First-principles data

| Crystal | Symmetry | Case | Method | Remark | Largest local magnetic moment (spin contribution) [μB] |
|---|---|---|---|---|---|
| Gd-Ag-Cu compound GdAgCu4 | F-43m, No. 216 | neutral H at an interstitial site, 24 atoms/cell | HSE06 | doubtful: the result may have an error that comes from the set-up or the analysis | 7.114 |
| Rb2VCl3F | Immm | - | HISS | not the ground state | 2.459 |
| ReCl2Br2 | Immm, No. 71 | - | LDA | - | 0.751 |
| (010)-oriented GdSeO3Cl surface | Pnma, No. 62 | 3.5 Å thick | BEEF-vdW | - | 6.745 |